LaVF7 in P21/c; r2SCAN+U+rVV10; average volume per atom 13 Å³ per atom
orthorhombic InTiF₄ in Pnna, #52; r2SCAN+U; average volume per atom 16 Å³ per atom
triclinic LiCrB₂O₅(OH) in P1̄, #2; r2SCAN+U; average volume per atom 8 Å³ per atom
tetragonal Ba₃Zn₂Sc₂As₂O₅ in I4/mmm, #139; r²SCAN; average volume per atom 18 Å³ per atom